Relaxed structures from a DFT study of interstitial He at the Si core of the basal 90° Shockley partial in SiC (P63mc)

They can include metastable forms and reference structures, such as a clean host or a free molecule. Learned potentials proposed many of the starting structures, and made any amorphous part.

The defect in the dipole's cell (C448HeSi448, charge -2), relaxed in r2SCAN:
897
Lattice="19.5304 -20.1947 -1.4829 17.7455 20.1947 1.5496 0 0 12.3107" pbc="T T T"
C 7.014 -2.98 -0.083
Si 5.337 -2.254 -0.098
C 19.11 -17.969 -0.009
Si 20.903 -17.345 -0.019
C 15.694 -15.425 0.011
C 20.988 -15.45 0
Si 17.462 -14.804 0.009
Si 22.777 -14.825 0.002
C 17.502 -12.908 0.023
C 22.817 -12.92 0.024
Si 15.736 -12.279 0.026
Si 21.043 -12.285 0.024
Si 26.39 -12.309 0.044
C 10.429 -10.417 0.029
C 15.737 -10.397 0.038
C 21.053 -10.39 0.038
C 26.401 -10.394 0.047
Si 13.963 -9.783 0.039
Si 19.273 -9.759 0.041
Si 24.621 -9.741 0.044
C 8.649 -7.953 0.006
Si 10.421 -7.36 0.039
C 31.821 -5.32 0.039
Si 6.937 -4.854 -0.031
Si 28.185 -4.556 0.045
C 33.751 -2.814 0.019
C 28.175 -2.589 0.033
Si 31.977 -2.144 0.019
C 13.941 -7.902 0.052
C 19.25 -7.863 0.055
C 24.617 -7.827 0.052
C 29.977 -7.826 0.051
Si 15.696 -7.26 0.058
Si 21.023 -7.227 0.055
Si 26.403 -7.167 0.053
C 10.413 -5.509 0.061
C 15.643 -5.376 0.077
C 20.965 -5.338 0.067
C 26.386 -5.252 0.058
Si 12.139 -4.821 0.081
Si 17.391 -4.727 0.076
Si 22.737 -4.686 0.066
C 12.083 -2.935 0.126
C 17.271 -2.835 0.092
C 22.608 -2.797 0.075
Si 15.479 -2.219 0.11
Si 20.786 -2.182 0.08
Si 26.209 -2.048 0.067
C 15.246 -0.334 0.135
C 20.549 -0.302 0.088
C 25.774 -0.221 0.113
Si 18.757 0.323 0.096
Si 24.018 0.362 0.088
Si 10.32 -2.409 0.154
Si 13.424 0.278 0.188
C 9.896 -0.575 0.45
C 8.31 -0.559 1.102
Si 7.892 -2.392 1.442
C 2.938 -0.318 1.427
Si 4.762 0.293 1.374
C 4.941 2.185 1.437
Si 6.779 2.769 1.441
Si 18.246 -17.335 1.533
C 23.66 -15.47 1.537
C 18.333 -15.441 1.545
Si 20.111 -14.812 1.543
Si 7.768 -7.353 1.539
C 7.781 -5.496 1.522
C 4.443 -2.876 1.453
Si 2.718 -2.214 1.461
C 34.897 -0.292 1.541
C 29.668 -0.19 1.509
Si 36.69 0.332 1.532
Si 31.423 0.377 1.535
C 6.822 4.678 1.495
Si 10.431 10.443 1.542
C 15.804 12.308 1.535
C 21.101 12.283 1.536
Si 17.587 12.932 1.532
Si 22.873 12.885 1.536
Si 12.245 12.978 1.533
C 17.651 14.823 1.515
C 22.911 14.763 1.514
Si 14.105 15.487 1.517
Si 19.439 15.452 1.508
C 19.563 17.349 1.48
Si 17.818 17.996 1.488
Si 14.832 -14.781 1.553
C 14.86 -12.894 1.563
C 20.154 -12.912 1.56
C 25.49 -12.943 1.576
Si 13.091 -12.277 1.565
Si 18.383 -12.284 1.564
Si 23.714 -12.291 1.567
C 13.089 -10.407 1.574
C 18.389 -10.394 1.577
C 23.727 -10.387 1.579
Si 11.313 -9.811 1.571
Si 16.613 -9.766 1.58
Si 21.943 -9.751 1.58
Si 27.293 -9.74 1.589
C 11.302 -7.947 1.578
C 16.588 -7.875 1.594
C 21.928 -7.849 1.592
C 27.299 -7.816 1.591
Si 13.054 -7.301 1.593
Si 18.352 -7.242 1.596
Si 23.708 -7.203 1.593
Si 29.084 -7.164 1.587
C 13.018 -5.426 1.616
C 18.293 -5.355 1.611
C 23.663 -5.309 1.602
C 29.102 -5.242 1.579
Si 9.543 -4.92 1.601
Si 14.752 -4.753 1.621
Si 20.053 -4.71 1.609
Si 30.932 -4.657 1.576
Si 25.447 -4.638 1.599
C 14.648 -2.86 1.648
C 19.926 -2.82 1.621
C 31.019 -2.764 1.562
C 25.333 -2.747 1.6
Si 18.122 -2.2 1.63
Si 34.68 -2.184 1.553
Si 23.475 -2.144 1.612
Si 29.221 -2.033 1.56
C 17.904 -0.315 1.64
C 23.178 -0.275 1.627
Si 21.4 0.338 1.624
C 10.508 2.085 1.645
C 15.931 2.203 1.635
C 21.236 2.232 1.61
C 31.594 2.274 1.552
C 26.422 2.392 1.598
Si 12.302 2.77 1.64
Si 17.696 2.837 1.619
Si 22.982 2.873 1.602
Si 33.358 2.877 1.551
Si 28.162 3.006 1.562
C 12.235 4.673 1.598
C 17.61 4.727 1.596
C 22.915 4.763 1.587
C 28.178 4.868 1.568
Si 8.627 5.29 1.559
Si 14.02 5.332 1.595
Si 19.378 5.364 1.589
Si 24.664 5.428 1.58
Si 29.946 5.442 1.566
C 8.637 7.221 1.553
C 13.991 7.24 1.573
C 19.337 7.259 1.573
C 24.64 7.303 1.573
C 29.955 7.318 1.575
Si 12.204 7.867 1.566
Si 17.559 7.879 1.571
Si 22.869 7.892 1.571
Si 28.179 7.914 1.574
C 12.208 9.777 1.55
C 17.551 9.771 1.555
C 22.856 9.767 1.559
Si 15.778 10.408 1.551
Si 21.09 10.395 1.554
Si 26.398 10.376 1.566
C 9.559 -3.088 1.664
Si 12.866 -2.261 1.673
Si 16.099 0.309 1.663
Si 26.648 0.52 1.657
C 12.573 -0.378 1.755
Si 10.704 0.186 1.888
Si 7.493 0.207 2.75
C 5.623 -0.359 2.883
Si 6.937 -4.854 3.046
C 7.014 -2.98 2.995
Si 5.336 -2.254 2.979
Si 2.078 0.321 2.977
Si 28.802 0.538 3.028
C 7.686 2.106 2.97
C 2.246 2.214 2.997
Si 4.057 2.828 2.985
Si 5.931 5.336 3.036
Si 22.073 15.421 3.045
C 16.908 17.362 3.032
C 19.11 -17.97 3.068
Si 20.903 -17.345 3.059
C 20.988 -15.45 3.078
C 15.693 -15.425 3.089
Si 17.462 -14.804 3.087
Si 22.777 -14.825 3.08
C 17.502 -12.908 3.1
C 22.817 -12.92 3.101
Si 15.736 -12.279 3.104
Si 21.043 -12.285 3.102
Si 26.39 -12.309 3.122
C 10.429 -10.417 3.107
C 15.737 -10.397 3.116
C 21.053 -10.39 3.116
C 26.401 -10.394 3.125
Si 13.963 -9.782 3.117
Si 19.273 -9.759 3.119
Si 24.621 -9.741 3.121
C 8.648 -7.953 3.084
C 13.941 -7.901 3.13
C 19.25 -7.863 3.132
C 24.617 -7.828 3.13
C 29.977 -7.826 3.129
Si 10.421 -7.36 3.116
Si 15.696 -7.26 3.136
Si 21.023 -7.227 3.133
Si 26.403 -7.167 3.131
C 10.413 -5.509 3.139
C 20.966 -5.338 3.145
C 26.388 -5.253 3.134
C 31.824 -5.324 3.116
Si 22.739 -4.685 3.144
Si 28.193 -4.566 3.115
C 33.756 -2.815 3.096
C 28.199 -2.626 3.096
Si 26.189 -2.062 3.123
Si 31.986 -2.148 3.093
C 32.263 -0.265 3.079
Si 34.044 0.345 3.082
C 34.213 2.239 3.087
C 23.851 2.263 3.142
C 29.009 2.404 3.096
Si 9.544 2.694 3.137
Si 20.352 2.851 3.148
Si 30.762 2.935 3.093
Si 25.559 2.972 3.127
C 9.528 4.628 3.116
C 14.932 4.711 3.138
C 20.27 4.739 3.131
C 25.539 4.841 3.118
C 30.816 4.817 3.103
Si 11.32 5.299 3.128
Si 16.708 5.353 3.131
Si 22.031 5.379 3.125
Si 27.3 5.461 3.108
C 11.311 7.221 3.107
C 16.67 7.252 3.113
C 21.994 7.269 3.112
C 27.294 7.328 3.112
Si 9.531 7.87 3.092
Si 14.885 7.873 3.109
Si 20.22 7.882 3.11
Si 25.519 7.907 3.111
C 9.538 9.79 3.081
C 14.884 9.771 3.093
C 20.208 9.768 3.095
C 25.511 9.773 3.105
Si 13.107 10.418 3.087
Si 18.439 10.403 3.091
Si 23.739 10.383 3.096
C 13.131 12.326 3.073
C 18.46 12.299 3.074
C 23.74 12.259 3.08
Si 14.923 12.945 3.071
Si 20.236 12.918 3.071
C 14.984 14.838 3.057
C 20.293 14.807 3.051
Si 16.783 15.466 3.051
C 15.643 -5.376 3.155
Si 12.139 -4.821 3.159
Si 17.391 -4.727 3.154
C 12.083 -2.935 3.203
C 17.272 -2.835 3.17
C 22.612 -2.796 3.154
Si 10.321 -2.409 3.231
Si 15.479 -2.219 3.187
Si 20.789 -2.182 3.159
C 15.246 -0.334 3.213
C 20.552 -0.301 3.165
C 25.793 -0.208 3.198
Si 18.758 0.323 3.174
Si 24.027 0.364 3.165
C 13.241 2.171 3.191
C 18.595 2.217 3.159
Si 15.016 2.818 3.17
Si 13.424 0.278 3.265
C 9.896 -0.575 3.528
C 8.309 -0.559 4.179
C 4.442 -2.876 4.531
Si 7.892 -2.392 4.52
Si 2.718 -2.214 4.539
C 2.938 -0.318 4.505
Si 4.762 0.293 4.452
C 4.941 2.185 4.515
Si 6.779 2.77 4.519
Si 18.245 -17.335 4.61
C 23.66 -15.47 4.614
C 18.333 -15.441 4.623
Si 14.832 -14.78 4.63
Si 20.111 -14.812 4.621
C 14.86 -12.894 4.641
C 20.154 -12.912 4.638
Si 13.091 -12.277 4.643
Si 18.383 -12.284 4.641
Si 23.714 -12.291 4.645
Si 11.313 -9.811 4.649
Si 7.768 -7.353 4.616
C 7.781 -5.496 4.6
C 31.044 -2.779 4.642
Si 34.68 -2.185 4.632
Si 29.272 -2.077 4.636
C 34.898 -0.292 4.619
C 29.649 -0.212 4.582
Si 36.691 0.332 4.61
Si 31.409 0.374 4.611
C 31.59 2.271 4.629
Si 33.357 2.876 4.628
Si 28.161 3.016 4.639
C 6.822 4.678 4.573
C 28.179 4.875 4.645
Si 8.627 5.29 4.637
Si 29.947 5.445 4.644
C 8.637 7.221 4.631
Si 12.205 7.867 4.644
Si 17.559 7.879 4.649
Si 22.869 7.892 4.649
C 12.208 9.778 4.628
C 17.551 9.771 4.633
C 22.856 9.767 4.637
Si 10.431 10.443 4.62
Si 15.778 10.408 4.629
Si 21.09 10.395 4.631
Si 26.398 10.376 4.644
C 15.803 12.308 4.613
C 21.101 12.283 4.613
Si 17.586 12.932 4.61
Si 22.873 12.885 4.614
Si 12.246 12.975 4.61
C 17.65 14.823 4.593
C 22.911 14.763 4.592
Si 14.106 15.485 4.594
Si 19.439 15.452 4.585
C 19.563 17.349 4.558
Si 17.818 17.996 4.566
C 18.018 19.892 4.55
C 25.49 -12.943 4.654
C 13.089 -10.407 4.653
C 18.389 -10.394 4.655
C 23.727 -10.387 4.657
Si 16.613 -9.766 4.658
Si 21.943 -9.751 4.658
Si 27.293 -9.74 4.667
C 11.302 -7.947 4.656
C 16.588 -7.875 4.672
C 21.929 -7.849 4.669
C 27.299 -7.816 4.669
Si 13.054 -7.301 4.671
Si 18.352 -7.242 4.674
Si 23.709 -7.202 4.67
Si 29.085 -7.163 4.668
C 13.018 -5.426 4.694
C 18.293 -5.355 4.689
C 23.666 -5.308 4.679
C 29.103 -5.239 4.662
Si 9.543 -4.92 4.679
Si 14.752 -4.753 4.698
Si 20.053 -4.71 4.687
Si 30.939 -4.668 4.656
Si 25.452 -4.634 4.678
C 9.558 -3.088 4.742
C 14.648 -2.86 4.726
C 19.926 -2.82 4.698
C 25.349 -2.742 4.689
Si 18.122 -2.2 4.708
Si 23.484 -2.143 4.692
He 27.433 -1.169 4.661
C 17.905 -0.315 4.717
C 23.183 -0.274 4.705
Si 16.099 0.309 4.74
Si 21.403 0.338 4.702
C 10.508 2.085 4.723
C 15.931 2.203 4.712
C 21.237 2.232 4.688
C 26.402 2.445 4.677
Si 12.302 2.77 4.718
Si 17.696 2.837 4.696
Si 22.984 2.873 4.681
C 12.235 4.673 4.676
C 17.61 4.727 4.673
C 22.916 4.763 4.666
Si 14.02 5.332 4.672
Si 19.379 5.364 4.667
Si 24.665 5.427 4.661
C 13.991 7.24 4.651
C 19.338 7.259 4.651
C 24.64 7.303 4.652
C 29.955 7.321 4.652
Si 28.179 7.915 4.652
Si 12.866 -2.261 4.751
C 12.573 -0.378 4.832
Si 26.607 0.614 4.755
Si 10.704 0.185 4.965
Si 7.493 0.207 5.828
C 5.623 -0.359 5.961
C 7.686 2.106 6.047
C 19.11 -17.969 6.146
Si 20.903 -17.345 6.136
Si 6.937 -4.854 6.124
C 7.014 -2.98 6.072
Si 5.337 -2.254 6.057
Si 2.078 0.321 6.054
Si 28.796 0.549 6.099
C 2.246 2.214 6.075
Si 4.057 2.828 6.063
Si 5.931 5.336 6.113
Si 14.922 12.945 6.15
Si 20.236 12.918 6.149
C 14.984 14.839 6.136
C 20.293 14.807 6.128
Si 22.073 15.421 6.123
Si 16.783 15.466 6.13
C 16.908 17.362 6.111
C 15.693 -15.425 6.166
C 20.988 -15.45 6.156
Si 17.462 -14.804 6.165
Si 22.777 -14.825 6.157
C 17.502 -12.908 6.178
C 22.817 -12.92 6.179
Si 15.736 -12.279 6.182
Si 21.043 -12.285 6.18
Si 26.39 -12.309 6.199
C 10.429 -10.418 6.185
C 15.737 -10.397 6.194
C 21.053 -10.39 6.194
C 26.401 -10.394 6.203
Si 13.963 -9.783 6.194
Si 19.273 -9.759 6.196
Si 24.621 -9.742 6.199
C 8.649 -7.953 6.161
C 13.941 -7.902 6.208
C 19.25 -7.863 6.21
C 24.617 -7.828 6.208
C 29.977 -7.826 6.209
Si 10.421 -7.36 6.194
Si 15.696 -7.26 6.214
Si 21.023 -7.227 6.21
Si 26.403 -7.167 6.209
C 10.413 -5.509 6.216
C 15.643 -5.376 6.233
C 20.966 -5.338 6.222
C 26.388 -5.253 6.215
C 31.823 -5.324 6.199
Si 12.139 -4.821 6.236
Si 17.391 -4.727 6.231
Si 22.739 -4.685 6.221
Si 28.194 -4.567 6.208
C 17.272 -2.835 6.247
C 22.613 -2.796 6.231
C 33.755 -2.815 6.177
C 28.2 -2.628 6.204
Si 20.789 -2.182 6.235
Si 31.985 -2.147 6.181
C 20.552 -0.301 6.242
C 32.261 -0.265 6.151
Si 34.043 0.346 6.157
Si 24.025 0.363 6.249
C 18.595 2.217 6.236
C 34.213 2.239 6.165
C 23.851 2.262 6.224
C 29.011 2.41 6.169
Si 9.544 2.694 6.215
Si 15.016 2.818 6.248
Si 20.352 2.851 6.226
Si 30.763 2.937 6.17
Si 25.558 2.975 6.225
C 9.528 4.628 6.194
C 14.932 4.711 6.216
C 20.27 4.739 6.208
C 25.539 4.842 6.206
C 30.817 4.819 6.18
Si 11.32 5.299 6.206
Si 16.708 5.353 6.209
Si 22.031 5.379 6.204
Si 27.3 5.461 6.189
C 11.311 7.221 6.185
C 16.67 7.252 6.19
C 21.994 7.269 6.19
C 27.294 7.327 6.191
Si 9.531 7.87 6.17
Si 14.885 7.873 6.187
Si 20.22 7.882 6.188
Si 25.519 7.907 6.191
C 9.538 9.79 6.159
C 14.883 9.771 6.17
C 20.207 9.768 6.173
C 25.511 9.773 6.183
Si 13.106 10.418 6.165
Si 18.439 10.403 6.169
Si 23.739 10.383 6.174
C 13.131 12.326 6.153
C 18.46 12.299 6.151
C 23.74 12.259 6.157
C 12.083 -2.935 6.281
Si 10.32 -2.409 6.309
Si 15.479 -2.219 6.265
Si 26.195 -2.066 6.253
C 15.246 -0.334 6.29
C 25.794 -0.216 6.269
Si 13.424 0.279 6.343
Si 18.758 0.323 6.251
C 13.241 2.171 6.268
C 9.896 -0.575 6.605
C 8.31 -0.559 7.257
Si 4.762 0.293 7.529
C 4.443 -2.876 7.609
Si 7.892 -2.392 7.598
Si 2.718 -2.213 7.617
C 2.938 -0.318 7.583
C 4.941 2.185 7.593
Si 6.779 2.77 7.596
C 19.563 17.349 7.636
Si 17.818 17.996 7.644
C 18.018 19.892 7.628
Si 18.245 -17.334 7.688
C 23.66 -15.47 7.692
C 18.333 -15.441 7.7
Si 14.831 -14.782 7.708
Si 20.111 -14.812 7.699
C 14.859 -12.895 7.719
C 20.154 -12.912 7.715
C 25.49 -12.943 7.731
Si 13.09 -12.279 7.721
Si 18.383 -12.284 7.719
Si 23.714 -12.291 7.723
C 13.089 -10.408 7.73
C 18.389 -10.394 7.733
C 23.727 -10.387 7.735
Si 11.313 -9.812 7.726
Si 16.613 -9.766 7.735
Si 21.943 -9.751 7.735
Si 27.293 -9.74 7.745
C 11.302 -7.947 7.734
C 16.588 -7.875 7.75
C 21.928 -7.849 7.747
C 27.299 -7.816 7.747
Si 7.768 -7.354 7.694
Si 13.054 -7.301 7.748
Si 23.708 -7.203 7.748
Si 29.084 -7.164 7.749
C 7.781 -5.496 7.677
C 29.102 -5.242 7.746
Si 30.931 -4.655 7.736
C 31.017 -2.762 7.722
Si 34.679 -2.184 7.712
Si 29.219 -2.031 7.714
C 34.896 -0.292 7.696
C 29.655 -0.186 7.655
Si 36.69 0.332 7.688
Si 31.417 0.378 7.687
C 31.593 2.274 7.705
Si 33.358 2.877 7.706
Si 28.162 3.006 7.718
C 6.822 4.678 7.651
C 22.915 4.763 7.745
C 28.177 4.868 7.723
Si 8.627 5.29 7.715
Si 14.02 5.332 7.75
Si 19.378 5.364 7.745
Si 24.663 5.429 7.743
Si 29.946 5.442 7.722
C 8.637 7.221 7.708
C 13.991 7.24 7.729
C 19.337 7.259 7.729
C 24.64 7.304 7.732
C 29.955 7.318 7.73
Si 12.205 7.867 7.722
Si 17.559 7.879 7.726
Si 22.869 7.892 7.728
Si 28.179 7.914 7.731
C 12.208 9.778 7.706
C 17.551 9.771 7.71
C 22.856 9.767 7.715
Si 10.431 10.443 7.699
Si 15.778 10.408 7.707
Si 21.09 10.396 7.709
Si 26.398 10.376 7.722
C 15.803 12.308 7.691
C 21.101 12.283 7.691
Si 17.586 12.932 7.688
Si 22.873 12.885 7.692
Si 12.246 12.975 7.691
C 17.65 14.823 7.671
C 22.911 14.763 7.67
Si 14.106 15.486 7.674
Si 19.439 15.452 7.663
Si 18.352 -7.242 7.751
C 13.018 -5.426 7.771
C 18.293 -5.355 7.766
C 23.663 -5.309 7.757
Si 9.543 -4.92 7.757
Si 14.752 -4.753 7.776
Si 20.053 -4.71 7.764
Si 25.447 -4.638 7.758
C 9.559 -3.088 7.819
C 14.648 -2.86 7.803
C 19.926 -2.82 7.775
C 25.334 -2.748 7.778
Si 12.866 -2.261 7.829
Si 18.122 -2.2 7.785
Si 23.476 -2.145 7.773
C 17.904 -0.315 7.794
C 23.178 -0.276 7.783
Si 16.099 0.309 7.818
Si 21.4 0.338 7.779
Si 26.637 0.519 7.842
C 10.508 2.086 7.801
C 15.931 2.203 7.79
C 21.236 2.232 7.766
C 26.421 2.391 7.753
Si 12.302 2.77 7.795
Si 17.696 2.837 7.774
Si 22.982 2.873 7.761
C 12.235 4.673 7.753
C 17.61 4.727 7.751
C 12.573 -0.378 7.91
Si 10.704 0.186 8.043
Si 7.493 0.207 8.906
C 5.623 -0.359 9.039
Si 5.337 -2.254 9.135
Si 2.078 0.321 9.132
C 7.686 2.106 9.125
Si 4.057 2.828 9.14
C 19.11 -17.969 9.223
Si 20.903 -17.345 9.214
C 15.693 -15.425 9.244
C 20.988 -15.45 9.233
Si 17.462 -14.804 9.242
Si 22.777 -14.825 9.235
C 8.649 -7.953 9.239
Si 6.937 -4.854 9.202
C 7.014 -2.98 9.15
C 32.26 -0.263 9.23
Si 34.042 0.346 9.235
Si 28.791 0.529 9.182
C 2.246 2.214 9.152
C 34.213 2.24 9.242
C 29.007 2.397 9.248
Si 30.76 2.931 9.248
Si 5.931 5.336 9.191
Si 9.531 7.87 9.248
C 9.538 9.79 9.238
C 14.883 9.771 9.248
Si 13.106 10.418 9.244
Si 18.439 10.403 9.246
C 13.131 12.326 9.231
C 18.46 12.299 9.229
C 23.74 12.258 9.235
Si 14.923 12.945 9.228
Si 20.236 12.918 9.226
C 14.984 14.839 9.215
C 20.293 14.807 9.206
Si 22.073 15.421 9.2
Si 16.783 15.466 9.208
C 16.908 17.362 9.189
C 17.502 -12.908 9.256
C 22.817 -12.919 9.257
Si 15.736 -12.28 9.259
Si 21.043 -12.285 9.257
Si 26.39 -12.309 9.277
C 10.429 -10.418 9.262
C 15.737 -10.397 9.271
C 21.053 -10.39 9.271
C 26.401 -10.394 9.281
Si 13.962 -9.783 9.272
Si 19.273 -9.759 9.274
Si 24.621 -9.741 9.277
C 13.941 -7.902 9.285
C 19.25 -7.863 9.288
C 24.617 -7.827 9.285
C 29.977 -7.826 9.287
Si 10.421 -7.36 9.272
Si 15.696 -7.26 9.291
Si 21.023 -7.227 9.288
Si 26.403 -7.167 9.287
C 10.413 -5.509 9.294
C 15.643 -5.376 9.31
C 20.965 -5.338 9.3
C 26.386 -5.252 9.292
C 31.821 -5.319 9.275
Si 12.139 -4.821 9.314
Si 17.391 -4.727 9.309
Si 22.737 -4.686 9.299
Si 28.185 -4.556 9.278
C 17.271 -2.835 9.325
C 22.608 -2.797 9.31
C 33.75 -2.813 9.254
C 28.174 -2.589 9.269
Si 15.479 -2.219 9.342
Si 20.787 -2.182 9.314
Si 31.976 -2.144 9.255
Si 26.209 -2.049 9.311
C 20.549 -0.302 9.319
Si 18.757 0.323 9.328
Si 24.016 0.362 9.327
C 13.24 2.171 9.346
C 18.594 2.216 9.314
C 23.852 2.26 9.3
Si 9.544 2.694 9.292
Si 15.015 2.818 9.325
Si 20.351 2.851 9.304
Si 25.568 2.955 9.294
C 9.528 4.628 9.271
C 14.932 4.711 9.293
C 20.27 4.739 9.286
C 25.542 4.829 9.279
C 30.815 4.814 9.258
Si 11.32 5.299 9.284
Si 16.708 5.353 9.287
Si 22.03 5.379 9.282
Si 27.3 5.456 9.266
C 11.311 7.221 9.263
C 16.67 7.252 9.268
C 21.993 7.269 9.268
C 27.293 7.324 9.268
Si 14.885 7.873 9.265
Si 20.22 7.882 9.265
Si 25.52 7.907 9.269
C 20.207 9.768 9.25
C 25.511 9.772 9.261
Si 23.739 10.383 9.252
C 12.083 -2.935 9.359
Si 10.32 -2.409 9.387
C 15.246 -0.334 9.368
C 25.771 -0.221 9.353
Si 13.424 0.279 9.42
C 9.896 -0.575 9.683
C 8.309 -0.559 10.335
Si 4.762 0.293 10.607
C 4.443 -2.876 10.686
Si 7.892 -2.392 10.675
Si 2.719 -2.213 10.694
C 2.938 -0.318 10.66
C 29.656 -0.184 10.74
C 4.941 2.185 10.67
Si 6.779 2.769 10.674
C 6.822 4.678 10.728
C 17.651 14.823 10.749
C 22.911 14.763 10.747
Si 19.439 15.452 10.741
C 19.563 17.349 10.713
Si 17.818 17.996 10.722
C 18.018 19.892 10.705
Si 18.246 -17.334 10.766
C 23.66 -15.47 10.77
C 18.333 -15.441 10.778
Si 14.831 -14.782 10.786
Si 20.111 -14.812 10.776
C 14.859 -12.895 10.796
C 20.154 -12.912 10.793
C 25.49 -12.943 10.809
Si 13.09 -12.279 10.798
Si 18.383 -12.284 10.796
Si 23.714 -12.291 10.8
C 13.089 -10.408 10.808
C 18.389 -10.394 10.81
C 23.727 -10.387 10.812
Si 11.313 -9.812 10.804
Si 16.613 -9.766 10.813
Si 21.943 -9.751 10.813
Si 27.293 -9.74 10.822
C 11.302 -7.947 10.811
C 16.588 -7.875 10.827
C 21.928 -7.849 10.825
C 27.299 -7.815 10.824
Si 7.768 -7.354 10.772
Si 13.054 -7.301 10.826
Si 18.352 -7.242 10.829
Si 23.708 -7.202 10.826
Si 29.083 -7.16 10.823
C 7.781 -5.496 10.755
C 13.018 -5.426 10.849
C 18.292 -5.355 10.844
C 23.664 -5.308 10.835
C 29.098 -5.231 10.818
Si 9.543 -4.92 10.834
Si 20.052 -4.711 10.842
Si 30.93 -4.652 10.811
Si 25.447 -4.633 10.834
C 31.011 -2.759 10.798
C 25.341 -2.745 10.844
Si 34.678 -2.184 10.787
Si 23.479 -2.145 10.848
Si 29.213 -2.023 10.793
C 34.897 -0.291 10.773
Si 36.69 0.332 10.765
Si 31.418 0.379 10.768
C 21.236 2.232 10.844
C 31.593 2.274 10.784
C 26.422 2.386 10.831
Si 22.983 2.872 10.837
Si 33.358 2.877 10.784
Si 28.162 3.001 10.796
C 12.235 4.673 10.831
C 17.61 4.727 10.829
C 22.915 4.762 10.822
C 28.178 4.864 10.801
Si 8.627 5.29 10.792
Si 14.02 5.332 10.828
Si 19.378 5.364 10.822
Si 24.665 5.423 10.817
Si 29.946 5.44 10.8
C 8.637 7.221 10.786
C 13.991 7.24 10.806
C 19.337 7.259 10.806
C 24.64 7.3 10.808
C 29.954 7.317 10.808
Si 12.205 7.867 10.8
Si 17.559 7.879 10.804
Si 22.87 7.891 10.805
Si 28.179 7.913 10.808
C 12.208 9.777 10.784
C 17.551 9.771 10.788
C 22.856 9.766 10.792
Si 10.431 10.443 10.777
Si 15.778 10.408 10.784
Si 21.09 10.395 10.787
Si 26.399 10.376 10.8
C 15.804 12.308 10.769
C 21.101 12.283 10.769
Si 17.587 12.932 10.765
Si 22.873 12.885 10.769
Si 12.245 12.978 10.768
Si 14.104 15.488 10.752
Si 14.752 -4.753 10.854
C 9.559 -3.088 10.897
C 14.648 -2.86 10.881
C 19.924 -2.82 10.853
Si 12.867 -2.261 10.906
Si 18.121 -2.2 10.863
C 17.904 -0.315 10.872
C 23.172 -0.277 10.861
Si 16.099 0.309 10.896
Si 21.397 0.337 10.857
Si 26.633 0.513 10.902
C 10.508 2.085 10.878
C 15.93 2.202 10.867
Si 12.302 2.77 10.873
Si 17.696 2.837 10.851
C 12.573 -0.378 10.988
Si 10.704 0.185 11.121
Si 7.493 0.207 11.983
C 5.623 -0.359 12.116
Si 2.078 0.321 12.21
C 7.686 2.106 12.203
C 2.246 2.214 12.23
Si 4.057 2.828 12.218
C 32.264 -0.263 12.308
Si 34.044 0.346 12.313
Si 28.792 0.528 12.278
C 34.213 2.239 12.32
C 29.008 2.397 12.328
Si 30.76 2.931 12.326
C 9.528 4.628 12.349
C 30.815 4.814 12.336
Si 5.931 5.336 12.269
Si 27.3 5.455 12.342
C 11.311 7.221 12.34
C 16.67 7.252 12.346
C 21.993 7.269 12.345
C 27.293 7.324 12.345
Si 9.531 7.87 12.326
Si 14.885 7.873 12.343
Si 20.22 7.882 12.343
Si 25.52 7.907 12.344
C 9.538 9.789 12.315
C 14.883 9.771 12.326
C 20.207 9.768 12.328
C 25.511 9.772 12.338
Si 13.107 10.418 12.321
Si 18.44 10.403 12.324
Si 23.739 10.383 12.329
C 13.131 12.327 12.308
C 18.46 12.299 12.307
C 23.74 12.258 12.313
Si 14.923 12.946 12.305
Si 20.236 12.918 12.304
C 14.984 14.839 12.291
C 20.294 14.807 12.284
Si 22.073 15.421 12.278
Si 16.783 15.466 12.285
C 16.907 17.362 12.266
C 13.24 2.171 12.424
C 18.594 2.216 12.392
C 23.853 2.26 12.376
Si 9.544 2.694 12.37
Si 15.015 2.818 12.403
Si 20.351 2.851 12.381
Si 25.568 2.954 12.369
C 14.932 4.711 12.371
C 20.27 4.739 12.363
C 25.542 4.829 12.355
Si 11.32 5.299 12.361
Si 16.708 5.353 12.364
Si 22.03 5.379 12.358
C 18.018 19.892 13.783
